Computed values

Compound  System  Theory  Remark  ¹⁷O NMR quadrupolar coupling parameter C_Q [MHz]
amorphous In-Ga-Zn-O (In:Ga:Zn = 3:2:1)  O atom (bonded to 2 In and 2 Ga; 2.76 Å from the defect) at an O vacancy holding two H (charge 0; as two H on metals; the missing O was bonded to 2 In and 2 Ga; nearest metals Ga at 1.6 Å, Ga at 1.9 Å, In at 2.9 Å, In at 3.4 Å and In at 3.5 Å)  HSE06 on r2SCAN geometries  such values missed their lab check; a learned potential made the glass; includes a lasting rearrangement of the glass; the sign means little, as η is near 1  3.20